Simulation summary

ordered Ga<sub>0.5</sub>Al<sub>1.5</sub>O<sub>3</sub> (R-3) by DFT-PBE → energy relative to the R3 order 3.410 meV/atom
ordered In<sub>0.5</sub>Ga<sub>1.5</sub>O<sub>3</sub> (R32) by DFT (LDA) (remark: doubtful: it includes the strain energy of another functional's geometry) → energy relative to the R3 order 1.639 meV/atom